Calculated properties

Within r²SCAN, a V_O–NH complex near the m-HfO2(001)/a-SiO2 interface (0.7 Å from interface 1 in m-HfO2) (remark: one site in one model; the passivant doesn't stay bonded at the defect; the same calculation in HSE06 missed its lab check) is found to have an E_t − E_V (+3/+2, m-HfO2) of 0.81 eV and an E_t − E_V (0/-2, m-HfO2) of 4.02 eV.